First-principles data

When YPtCuAl<sub>2</sub> in I4mm, no. 107 is calculated with r2SCAN, the volume per atom is 17.8 A^3/atom.

We ran r2SCAN+rVV10 on Cs<sub>3</sub>KNp<sub>2</sub>Se<sub>6</sub> in C2/m, no. 12 and found that its centre of gravity of the occupied Np 5f states with respect to the top of the valence band is -0.87 eV, its selenium 4p occupation number per atom is 4.8 and its centre of gravity of the occupied Se 4p states with respect to the top of the valence band is -1.53 eV.

We ran r2SCAN on CaTmCuSe<sub>3</sub> in Cmcm, no. 63 and found that its m<sub>e</sub>* is 0.66 m₀.

We ran r2SCAN on Mo<sub>3</sub>Cr<sub>3</sub>Ga<sub>2</sub> in R32, no. 155 and found that its single-crystal elastic constant C11 is 301 GPa, its single-crystal elastic constant C12 is 86.4 GPa, its single-crystal elastic constant C13 is 99.3 GPa, its single-crystal elastic constant C33 is 308 GPa, its single-crystal elastic constant C44 is 126 GPa and its single-crystal elastic constant C14 is 16.0 GPa.

We ran r2SCAN+U on BaVO<sub>3</sub> in Pm-3m, no. 221 and found that its ε″ (interband, 0.5 eV) is 0.50, its ε″ (interband, 0.75 eV) is 0.10, its ε″ (interband, 1 eV) is 0.03, its ε″ (interband, 1.25 eV) is 0.01, its ε″ (interband, 1.5 eV) is 0.04 and its ε″ (interband, 2 eV) is 0.17.

We ran r2SCAN+rVV10 on AgIn<sub>2</sub>Bi in R3m, no. 160 and found that its density of states at the Fermi level with spin-orbit coupling is 0.38 per eV per atom.

We ran r2SCAN on SrAs<sub>2</sub>O<sub>6</sub> in P6<sub>3</sub>/mcm, no. 193 and found that its electron density-of-states effective mass is 0.49 m₀, its effective density of states at the conduction band edge at room temperature is 8.7e+18 per cm³, its ΔE to next CB is 0.64 eV, its effective mass of a hole (m*<sub>h</sub>) is 5.1 m₀, its m<sub>h</sub>* (DOS) is 14 m₀ and its VB effective density of states at room temperature is 1.3e+21 per cm³.

When GaTiV<sub>3</sub>Se<sub>8</sub> in R3m, no. 160 is calculated with r2SCAN, the closest Ga–Se contact distance is 2.42 angstrom, the closest Ti–Se contact distance is 2.45 angstrom and the closest V–Se contact distance is 2.45 angstrom.

We ran r2SCAN on YIrH<sub>3</sub> in Cmcm, no. 63 and found that its average volume of yttrium atoms by Bader partitioning is 13.4 Å3, its average volume of iridium atoms by Bader partitioning is 20.9 Å3 and its average volume of hydrogen atoms by Bader partitioning is 5.4 Å3.

We ran r2SCAN shifted to the HSE06 gap on NaZnPO4 in P21/c and found that its RI (long-wavelength limit) is 1.54, its high-frequency dielectric constant is 2.37, its n(589 nm) is 1.55, its long-wavelength refractive-index anisotropy is 0.005, its optical birefringence at 589 nm is 0.005 and its V-number is 70.

We ran r2SCAN on Y<sub>2</sub>CoRhGa<sub>4</sub> in Amm2, no. 38 and found that its ΔE<sub>f</sub> is -0.67 eV per atom.

We ran r2SCAN on Zn4ZrTiO8 in C2/m and found that its volume per atom is 11.3 A^3/atom.

When Ni3Au2Zn4 in C2/m is calculated with r2SCAN, the ε″ (interband, 0.5 eV) is 62, the ε″ (interband, 0.75 eV) is 34, the ε″ (interband, 1 eV) is 35, the ε″ (interband, 1.25 eV) is 23, the ε″ (interband, 1.5 eV) is 19 and the ε″ (interband, 2 eV) is 14.

When MgFeAlO4 in P4122 is calculated with r2SCAN+U, the zz component of the Al electric-field-gradient tensor in its principal axis system is -0.53 ×10²¹ V/m², the quadrupole asymmetry parameter for aluminum is 0.21, the unsigned quadrupole coupling constant (QCC) of Al is 1.87 MHz and the highest NQR transition frequency for Al is 0.555 MHz.

We ran r2SCAN+rVV10 on C11H18N6 in P-1 and found that its closest C–H contact distance is 1.09 angstrom and its closest C–N contact distance is 1.29 angstrom.

When AuTe₂I in Pmma, no. 51 is calculated with r2SCAN+rVV10, the mean Bader charge on gold atoms is -0.22 e, the mean Bader charge on tellurium atoms is 0.33 e and the mean Bader charge on iodine atoms is -0.45 e.

We ran r2SCAN+rVV10 on La<sub>5</sub>CoBi<sub>2</sub> in Pbam, no. 55 and found that its plasma frequency ω<sub>p</sub> is 1.68 eV, its square root of the mean-square Fermi velocity is 2.27 ×10⁵ m/s, its ρ<sub>0λ</sub> product is 43.0 ×10⁻¹⁶ Ω m², its smallest principal plasma frequency is 1.15 eV, its plasma frequency along the direction where it is highest is 2.04 eV and its ρλ product along the best axis is 30.4 ×10⁻¹⁶ Ω m².

When MgRh2Ge2 in I4/mmm is calculated with r2SCAN, the unscreened Drude ħω_p is 4.73 eV, the lowest principal unscreened plasma frequency is 4.26 eV, the lowest bulk plasmon energy is 15.57 eV, the solar absorptance of an opaque sample is 45 %, the light transmittance τ<sub>v</sub> of a 10 nm layer is 23 % and the width of the hyperbolic region is 0.00 eV.

We ran r2SCAN+rVV10 on C<sub>10</sub>H<sub>18</sub>O<sub>3</sub> in P-1, no. 2 and found that its average volume of carbon atoms by Bader partitioning is 7.7 Å3, its average volume of hydrogen atoms by Bader partitioning is 6.1 Å3 and its average volume of oxygen atoms by Bader partitioning is 16.5 Å3.

When V<sub>2</sub>Rh<sub>2</sub>Au in P4/mbm, no. 127 is calculated with r2SCAN, the zz component of the V electric-field-gradient tensor in its principal axis system is 4.68 ×10²¹ V/m², the quadrupole asymmetry parameter for vanadium is 0.43, the unsigned quadrupole coupling constant (QCC) of V is 5.89 MHz, the highest NQR transition frequency for V is 1.24 MHz, the zz component of the Rh electric-field-gradient tensor in its principal axis system is -1.40 ×10²¹ V/m² and the quadrupole asymmetry parameter for rhodium is 0.62.

We ran r2SCAN shifted to the HSE06 gap on Li<sub>2</sub>CuO<sub>2</sub> (lithium cuprate) in C2/m, no. 12 and found that its 589 nm refractive index along an indicatrix axis inclined at 15° to a is 1.75, its refractive index at 28° from [001] at a wavelength of 589 nm is 1.98 and its 589 nm refractive index along an indicatrix axis inclined at 3° to b is 2.15.

When Zr<sub>3</sub>GaC<sub>2</sub> in P6<sub>3</sub>/mmc, no. 194 is calculated with r2SCAN, the ε″ (interband, 0.5 eV) is 35, the ε″ (interband, 0.75 eV) is 27, the ε″ (interband, 1 eV) is 23, the ε″ (interband, 1.25 eV) is 18, the ε″ (interband, 1.5 eV) is 17 and the ε″ (interband, 2 eV) is 18.

We ran r2SCAN on Ba<sub>2</sub>Ni<sub>2</sub>Au in Immm, no. 71 and found that its Ni–Ni nearest-neighbor distance is 2.43 angstrom, its closest Ni–Au contact distance is 2.62 angstrom and its closest Ba–Ni contact distance is 3.16 angstrom.

When SrYAgSe<sub>3</sub> in P2<sub>1</sub>/m, no. 11 is calculated with r2SCAN+rVV10, the volume per atom is 25.9 A^3/atom.